## Cd2Ga2Sn3 in C2/c, monoclinic, P-1-type order, 75% pairs of dissimilar atoms
HSE06 results
remark: doubtful: it includes the strain energy of another functional's geometry
energy difference ΔE with respect to the P-1 arrangement having 50% dissimilar-atom pairs: -0.394 meV atom⁻¹